Simulation summary

α-quartz SiO2 [P3221], Ge on Si's site next to Zr on Si's site, charge -1, spin 1/2, about C1 symmetry / r2SCAN on HSE06 geometries (remark: a lower, rearranged state exists) / net spin on all the Ge atoms: 0.53 electrons / net spin on all the O atoms: 0.45 electrons / net spin on all the Si atoms: 0.02 electrons / net spin on all the Zr atoms: 0.00 electrons
gas-phase reaction Ti(SiH3)(OMe)3 → Ti(OMe)3 + SiH3 / PBE0-D3(BJ) (remark: not checked against measurements) / reaction entropy at 298 K and 1 bar: 171 J/(mol K)
4H-silicon carbide [P63mc, #186], Si–Mg defect pair (Si_C–Mg_Si), 4H polytype, charge +3, spin 1/2, on the quasi-cubic site of C and the quasi-cubic site of Si, about Cs symmetry, nucleus: Si with 3 C at 1.86 to 1.89 Å, 3.25 Å from the atom with the most spin / HSE / net spin on the atom (in its Voronoi cell): -0.033 electrons / net s spin on the atom (in its PAW sphere): -0.005 electrons / net p spin on the atom (in its PAW sphere): -0.025 electrons / net d spin on the atom (in its PAW sphere): 0.004 electrons
reactant-side complex (gas-phase protolysis, Sn(CH3O)Cl3 + CH3OH → Sn(CH3O)2Cl2 + HCl), singlet / PBE0-D3(BJ)//ωB97X-D3(BJ) (remark: not checked against measurements) / enthalpy at 298 K relative to the separated reactants: -46.3 kJ/mol
interstitial O near the interface of amorphous Al2O3 on amorphous InGaZn4O7, 0.1 Å into the amorphous Al2O3 from interface 1, bonded to 2 O at charge +2, bonded to 2 Al + 3 Zn at charge -2 / HISS (remark: one site in one model; not converged with the cell's size; its depth differs with its charge; the same calculation in HSE06 missed its lab check) / effective correlation energy U (charge +1): -1.01 eV
adsorbate-free W(110), adsorbed product of the step AlHMe2 → AlMe2* + H*, coverage 0.88 per nm² / r2SCAN on r2SCAN+rVV10 geometries (remark: the product may have lower forms) / work function with the adsorbate: 4.76 eV
regular Al-Sn bond near the interface of an amorphous Al2O3 film on SnO(001), 0.7 Å into the SnO from interface 1, total charge 0, reaction: Al-Sn + NH3 → Al-NH2 + H-Sn / r2SCAN+rVV10 (remark: one path at one site in one model; may include a change elsewhere in the stack; only H's modes are counted; not checked against measurements) / zero-point correction to the forward barrier (with hydrogen): -0.185 eV / zero-point correction to the forward barrier (with deuterium): -0.131 eV / zero-point correction to the reverse barrier (with hydrogen): -0.051 eV / zero-point correction to the reverse barrier (with deuterium): -0.036 eV / zero-point correction to the reaction energy (with hydrogen): -0.134 eV / zero-point correction to the reaction energy (with deuterium): -0.095 eV
CuAu-I ordered InGaAs2, vacancy–Se defect pair (V_As–Se_As), an ordered alloy, in the lowest form on its migration path / HSE (remark: the pair may not be bound; a rival form or path lies close; not checked against measurements) / relaxation volume (charge +2, Fermi level at the valence band top): -2.5 Å³ / relaxation volume (charge +2, Fermi level at the conduction band bottom): 30.8 Å³
In-Ga-Zn oxide (amorphous, 3:2:1 metal atomic ratio), O atom (bonded to 3 In and 1 Ga; 3.00 Å from the defect) at an O vacancy holding one H (charge +1; as H on metal; the missing O was bonded to 1 In, 2 Ga and 1 Zn; nearest metals Ga at 1.9 Å, In at 2.4 Å, Zn at 2.5 Å, Ga at 2.6 Å and Ga at 3.5 Å) / r²SCAN (remark: not checked against measurements; a learned potential made the glass; without the cell's charged background, about 0.2 eV higher per unit of positive charge; with the core hole its sign may differ) / initial-state O 1s binding-energy shift (relative to its element's mean in the defect-free film): 0.28 eV / initial-state O 1s binding-energy shift (relative to the same atom without the defect): 0.07 eV
F-43m ZnSe containing 6.9×10²⁰ cm⁻³ of I_Se defects (3.12% of Se sites), periodic array of neutral dopants, at the undoped r2SCAN lattice, no spin-orbit coupling / HSE06 on r2SCAN geometries (remark: not checked against measurements) / number of free electrons per dopant: 1 / theoretical band gap of the undoped host: 2.381 eV
rutile titanium dioxide, Pd-for-Ti substitution (Pd_Ti), charge -2, spin 1, about D2h symmetry, nucleus: O with 2 Ti at 1.86 Å and 1 Pd at 2.16 Å, 2.16 Å from the atom with the most spin, mean of 4 alike / DD-PBE0 on HSE06 geometries / isotropic ¹⁷O hyperfine coupling a: -27.9 MHz / axial ¹⁷O hyperfine coupling b (A∥ = a + 2b): -7.01 MHz / quadrupole coupling eQVzz/h of ¹⁷O: -2.69 MHz / net spin on the atom (in its Voronoi cell): 0.086 electrons
TaN (tantalum nitride) [P-62m, #189], (10-10) slab, ε-phase structure, 18.0 Å slab, relaxed in the 1×1 cell, cut between atomic planes 1.50 Å apart, with Ta and N outermost on one side and Ta on the other, on the side cut with Ta outermost, for the N atom 1.01 Å below the outermost atom / r²SCAN (remark: r2SCAN probably overstates the clean faces' magnetism; may depend on the slab's thickness) / outward displacement from the bulk site: 0.05 Å / lateral displacement from the bulk site: 0.02 Å / Bader charge: -1.72 e / shortest N-Ta distance: 2.077 Å / atomic magnetic moment: 0.00 μB
lithium and scandium co-doped ZnO, rocksalt phase, at 16.7% and 16.7% of the cation sites, respectively, stress-free, one quasi-random Zn32Li8Sc8O48 cell / GGA-PBEsol (remark: not checked against measurements) / lattice constant a: 4.273 Å
adsorbate-free Mo(110), band of the umbrella of CH3 bonded to Si (one mode per cell) at the reacting site before the step Cl* + SiMe3* → SiMe3Cl (earlier: SiMe3Cl dissociates at its bond to Cl), 1.1 nm² cell / r2SCAN+rVV10 (remark: not checked against measurements) / infrared intensity (per cell, field normal to the surface): 1.9 km/mol
amorphous InGaZnO4 of low density (5.53 g/cm³), O atom (neighbours Zn at 1.95 Å (which has 4 O), Zn at 1.96 Å (5 O), In at 2.21 Å (6 O), In at 2.28 Å (6 O)), defect-free, quenched sample 8, 1 eV broadening, energy scale calibrated to ZnO's measured peak / LAK with a full core hole on r2SCAN geometries (remark: such values missed their lab check; a learned potential made the glass) / onset of the O K-edge absorption (where the cross-section reaches 0.25 Mb): 531.89 eV / centroid of the O K-edge absorption (over 528 to 548 eV): 538.47 eV / peak energy of the O K-edge absorption (1st of 2 peaks): 534.0 eV / peak energy of the O K-edge absorption (2nd of 2 peaks): 538.7 eV
amorphous In-Ga oxide (In:Ga = 2:1), O atom (bonded to 2 In and 2 Ga; 3.90 Å from the defect) at an O vacancy holding one H (charge -1; as H on metal; the missing O was bonded to 1 In and 2 Ga; nearest metals In at 1.7 Å, Ga at 1.9 Å, Ga at 2.4 Å, In at 3.2 Å and Ga at 3.4 Å) / LAK on r2SCAN geometries (remark: such values missed their lab check; a learned potential made the glass; it may ionize in a larger cell; metals trap two of the electrons, and in HSE06 such forms are almost never as stable as charge +1) / quadrupole coupling C_Q of ¹⁷O: 3.63 MHz
polar orthorhombic HfO2 (space group 29) with cation-site Al at 12.5% and compensating O vacancies on 3.12% of the O sublattice, (111) film at 0% biaxial strain, one quasi-random Hf28Al4O62 cell, uniform polarization reversal with the polar and spacer layers swapping roles / r2SCAN+rVV10 (remark: a more distorted form of the stress-free polar phase is lower; another path to the same state is lower) / volume per cation site (at the transition state): 33.47 Å³ / theoretical band gap (at the transition state): 4.4 eV
reactant complex of the gas-phase abstraction Sb(N(CH3)2)3 + NH2 → Sb(CH3NCH2)(N(CH3)2)2 + NH3, doublet / r2SCAN-D4//ωB97X-D3(BJ) (remark: not checked against measurements) / enthalpy at 298 K relative to the separated reactants: -78.9 kJ/mol
rutile germanium dioxide, N–F defect pair (N_O–F_O), charge +1, spin 1/2, about C2v symmetry, nucleus: Ge with 4 O at 1.81 to 1.89 Å, 1 N at 1.89 Å and 1 F at 2.07 Å, 1.89 Å from the atom with the most spin, mean of 2 alike / DD-PBE0 on HSE06 geometries (remark: the isotropic part lacks core polarization) / isotropic ⁷³Ge hyperfine coupling a: 22.6 MHz / axial ⁷³Ge hyperfine coupling b (A∥ = a + 2b): 0.48 MHz
aqueous-phase [Sn(C2H4NO2)2(OH)2], distorted octahedral, singlet, ligand bound by 2 amine N and 2 carboxyl O; ligand, in any protonation state: glycinate / ωB97M-V/SMD//B3LYP-D4 with no outer waters / lowest Wiberg bond order from Sn to the ligand's carboxyl O: 0.39 / highest Wiberg bond order from Sn to the ligand's carboxyl O: 0.40 / Wiberg bond order from Sn to the ligand's amine N: 0.41 / lowest Wiberg bond order from Sn to hydroxide: 0.62 / highest Wiberg bond order from Sn to hydroxide: 0.63
aqueous-phase scission of the silicon–germanium bond in SiF3-Ge(SiH3)3 (a molecular model for SiGe) by HF, 3 further explicit waters, etchant at 1 mol/L, associative path / ωB97M-V/SMD//B3LYP-D4 (remark: this method missed its lab check) / electronic energy of the reactant complex relative to the separated reactants: -25.4 kJ/mol / electronic energy of the first transition state relative to the separated reactants (Si-F forms and H transfer): -24.7 kJ/mol / electronic energy of the first intermediate relative to the separated reactants (adduct): -60.7 kJ/mol / electronic energy of the second transition state relative to the separated reactants (Si-Ge breaks): 9.2 kJ/mol / electronic energy of the second intermediate relative to the separated reactants (with the bond broken and a new group on the center): -3.7 kJ/mol / electronic energy of the third transition state relative to the separated reactants (Si-O forms and H transfer): 2.8 kJ/mol
thermal ALD of rhodium films on Rh(100) from the β-diketonate precursor Rh(acac)(CO)2 with H2 as the second reactant, doses: 10 Pa for 2 s then 100 Pa for 10 s, with 5 s purges, acac: acetylacetonate / a mean-field microkinetic model on rev-vdW-DF2 (worse than guessing on published processes) (remark: this model missed its lab check; the model has no sink for the precursor's carbon, so any that stays limits growth; no sign that the precursor is stable; saturation is unsure, as dense layers rebuild the surface; rests on which adsorbates are assumed to crowd each other; the precursor may go on decomposing, so the real window may end far lower; the film may be impure; the window has gaps) / highest temperature of the ALD window (scanned from 50 to 400 °C): 400 °C
HfO2(-111) (monoclinic, clean surface), one impact of a neutral 25 eV Xe atom, incident along the normal, aimed at a point 0.1 Å from the highest Hf atom, on a line that passes 1.69 Å from O at the top and 0.10 Å from Hf 0.9 Å below the top, slab at 0 K, at the moment of the greatest force on the projectile / r2SCAN+rVV10 on r2SCAN geometries (remark: not checked against measurements; one trajectory, not a mean) / potential energy (relative to the slab at rest and the projectile far away): 16.03 eV
rutile SnO2 [P42/mnm], C on O's site, charge +3, spin 1/2, about C1 symmetry, nucleus: O with 1 C at 1.38 Å and 2 Sn at 2.25 to 2.29 Å, 1.38 Å from the atom with the most spin / r2SCAN on HSE06 geometries (remark: this charge is never the stable one; a lower, rearranged state exists) / quadrupole coupling eQVzz/h of ¹⁷O: -7.76 MHz / net spin on the atom (in its Voronoi cell): 0.044 electrons
diamond-cubic Ge [Fd-3m], C on Ge's site next to N on Ge's site, at the measured lattice, charge 0, spin 1/2, about C3v symmetry, nucleus: C with 3 Ge at 1.99 Å, part of the defect and with the most spin / PBEsol on HSE06 geometries / isotropic ¹³C hyperfine coupling a: 38.6 MHz / axial ¹³C hyperfine coupling b (A∥ = a + 2b): 27.4 MHz / net spin on the atom (in its Voronoi cell): 0.324 electrons
diamond (carbon), substitutional Mg (Mg_C), neutral, 2 unpaired electrons, 1e20 defects/cm³ / PBEsol (partly with r2SCAN force constants) + T-matrix and Boltzmann transport (remark: the same calculation in r2SCAN missed its lab check; leaves out scattering by the defect's spin or reorientation; rough, as its spin state depends on the k-points; sensitive to a small gap between the defect's levels) / lattice thermal conductivity at 200 K: 389 W/(m K) / lattice thermal conductivity at 400 K: 291 W/(m K) / lattice thermal conductivity at 600 K: 289 W/(m K)
a bilayer of α-In2Se3-type Ga2Te3 (fourfold side down) on α-In2Se3-type Ga2Te3 (fourfold side up) sliding from AcBbA BcCaB to AcBbA CaAbC stacking, sites lettered from the bottom, anions in capitals / rev-vdW-DF2 (remark: not checked against measurements; a layer's own planes slip at some shifts, so it may keep its form only by symmetry) / lattice constant (fixed at the lone layer's): 4.119 Å
Si(100)-(2×1), with one H on each dimer atom, one impact of a neutral 50 eV Ar atom, incident at 75° from the normal, on a line that passes 1.61 Å from H 1.4 Å above the top and 0.75 Å from H 1.4 Å above the top, slab at 0 K, depths below the host's highest atom, negative above it / r2SCAN molecular dynamics (remark: one trajectory, not a mean) / depth of the projectile (at 25.9 fs): -3.21 Å / depth of the projectile (at 30.1 fs): -3.05 Å / depth of the projectile (at 64.7 fs): -1.92 Å / depth of the projectile (at 91.2 fs): -1.82 Å / depth of the projectile (at 96.9 fs): -1.90 Å / depth of the projectile (at 137.1 fs): -3.09 Å
otherwise hydrogen-covered InN(0001) surface, reaction AlCH3(g) + NH2* → NH(AlH(CH3))* (insertion in a surface bond) at a surface In atom, H on three top atoms in four, a neighbouring In bears H, 1.30 nm² cell / r2SCAN+rVV10 (remark: not checked against measurements; the surface rearranged as it relaxed) / reaction energy (from the separated reactants to the product): -3.11 eV
2H-aluminum nitride, Y–Y defect pair (Y_Al–Y_Al), charge -1, spin 1/2, about Cs symmetry, nucleus: Al with 4 N at 1.86 to 1.94 Å, 3.08 Å from the atom with the most spin / PBEsol on HSE06 geometries / net spin on the atom (in its Voronoi cell): 0.112 electrons
amorphous ternary oxide containing indium and zinc in a mole ratio of 1 to 2, O atom (bonded to 2 In and 2 Zn; 3.14 Å from the defect) at an O vacancy holding one H (charge -1; as H on metal; the missing O was bonded to 1 In and 3 Zn; nearest metals Zn at 1.9 Å, Zn at 2.1 Å, In at 2.3 Å, Zn at 2.4 Å and Zn at 2.8 Å) / LAK on r2SCAN geometries (remark: such values missed their lab check; a learned potential made the glass; it may ionize in a larger cell; metals trap two of the electrons, and in HSE06 such forms are almost never as stable as charge +1) / quadrupole coupling C_Q of ¹⁷O: 2.21 MHz
aqueous-phase scission of the aluminum–phosphorus bond in Al(OH)2(H2O)-PH2 (a molecular model for AlP) by HF, 3 further explicit waters, etchant at 1 mol/L, a path on which the metal first binds the new group / LC-ωPBE-D3(BJ)/SMD//B3LYP-D4 (remark: this method missed its lab check; includes the metal's uptake of water; the metal may hold too few waters) / Gibbs energy of the reactant complex relative to the separated reactants (25 °C): -17.1 kJ/mol / Gibbs energy of the first transition state relative to the separated reactants (Al-F forms and 3 H transfers, 25 °C): 19.7 kJ/mol / Gibbs energy of the first intermediate relative to the separated reactants (with the bond whole and a new group other than water on the metal, 25 °C): -48.5 kJ/mol / Gibbs energy of the second transition state relative to the separated reactants (H transfer, 25 °C): -14.4 kJ/mol / Gibbs energy of the second intermediate relative to the separated reactants (with the bond whole and a new group other than water on the metal, 25 °C): -97.1 kJ/mol / Gibbs energy of the product complex relative to the separated reactants (25 °C): -118.8 kJ/mol